Calculated properties

luzonite (Cu3AsS4) was studied in DFT-LDA, where its density of states within about 0.2 eV of the Fermi energy equals 0.122 states/eV per atom.

HfCrIr6 (P4/mmm) (on the lattice of HfCrPt6) was studied in WC, where its density of states within about 0.2 eV of the Fermi energy equals 0.697 states/eV per atom, its spin polarisation in the vicinity of the Fermi level equals 27.45 % and its maximum spin magnetic moment on a single atom equals 1.240 Bohr magnetons.

Cr2N (I4_1/amd, no. 141) was studied in HISS, where its density of states within about 0.2 eV of the Fermi energy equals 0.569 states/eV per atom.

Zr6CuTe2 (P-62m, no. 189) was studied in r2SCAN meta-GGA, where its density of states within about 0.2 eV of the Fermi energy equals 0.500 states/eV per atom.

Within DFT (PBEsol), IrCoRhAl4 (Amm2) (+1% biaxial strain in the (001) plane) is found to have a density of states within about 0.2 eV of the Fermi energy of 0.446 states/eV per atom, an elastic strain energy of 3.044 meV per atom and a mean in-plane stress (negative in compression) of 3.357 GPa.

Ru3CoNiSi5 (P4mm, no. 99) (at 8 GPa) was studied in HSEsol, where its density of states within about 0.2 eV of the Fermi energy equals 0.204 states/eV per atom.

TiRe2S4Se2 (P3m1, no. 156) was studied in r2SCAN+D3(BJ), where its density of states within about 0.2 eV of the Fermi energy equals 0.539 states/eV per atom.

Within TM, Li5SbO4 (C2/m, no. 12) is found to have a density of states within about 0.2 eV of the Fermi energy of 0.378 states/eV per atom.

AgCu2Al (Pm, no. 6) (+2.4% uniaxial strain along [010], other dimensions held) was studied in DFT (PBEsol), where its density of states within about 0.2 eV of the Fermi energy equals 0.296 states/eV per atom and its uniaxial stress (+ tensile, − compressive) equals 4.141 GPa.

ZrTi2V6 (C2/m) (at 15 GPa) was studied in optPBE-vdW, where its density of states within about 0.2 eV of the Fermi energy equals 1.499 states/eV per atom.

Within AM05, PdNi3Au3In3 (P3m1, no. 156) (-1.6% biaxial strain in the (0001) plane) is found to have a density of states within about 0.2 eV of the Fermi energy of 0.528 states/eV per atom.

Pd2Pt2Al (I4/mmm, no. 139) (+3% uniaxial strain along [100]) was studied in DFT-LDA, where its density of states within about 0.2 eV of the Fermi energy equals 1.020 states/eV per atom.